First-principles data

[DFT (LDA)] Pt3CdAg intermetallic in P2/m: volume = 16 Å³ per atom
[DFT-PBEsol] BaRhO6I in P312: volume = 15 Å³ per atom
[HISS+SOC] Sn7Ge9 (tin germanide) in P3m1: volume = 27 Å³ per atom
[DFT-PBEsol] Si3GeO8 in Pmmm: volume = 8 Å³ per atom